Q: What does HSE06 give for magnesium metagermanate (MgGeO3) [R3] ((0001) in-plane biaxial strain of -3.6%)?
A: The perpendicular strain ε_⊥ along the (0001) normal is 2.241 %.

Task: estimate the HSE06 result for ZnGaAsS [R3m] ((0001) in-plane biaxial strain of +1.6%).
Answer: perpendicular strain ε_⊥ along the (0001) normal -0.770 %

Task: estimate the r²SCAN+D3(BJ) result for Hf3SSeTe4 [P3m1] ((0001) in-plane biaxial strain of -0.8%).
Answer: perpendicular strain ε_⊥ along the (0001) normal 0.433 %

Task: estimate the r²SCAN+D3(BJ) result for 6R-TaS2 [R3m] (-4.5% biaxial strain in the (0001) plane).
Answer: perpendicular strain ε_⊥ along the (0001) normal 1.540 %

Q: What does HSE06 give for 9R-barium metasilicate ((0001) in-plane biaxial strain of +1.5%)?
A: The perpendicular strain ε_⊥ along the (0001) normal is -0.284 %.

Q: What does r2SCAN give for Ca4Ni4Si3Ge [R3] (+1.5% biaxial strain in the (0001) plane)?
A: The perpendicular strain ε_⊥ along the (0001) normal is -1.232 %.

Task: estimate the r2SCAN result for Ti2CoNiSi2 [R3m] ((0001) in-plane biaxial strain of +2%).
Answer: perpendicular strain ε_⊥ along the (0001) normal -2.179 %

Task: estimate the HSE06 result for AlSiO3 [P-31m] ((0001) in-plane biaxial strain of +0.5%).
Answer: perpendicular strain ε_⊥ along the (0001) normal -0.302 %